Simulation summary

compound & symmetry & functional & volume [Å³/atom] \\
\hline
WPt2Al4 & C2/m, #12 & DFT (r2SCAN) & 15.6 \\
MgFeRhPt & F-43m & DFT (r2SCAN) & 14.3 \\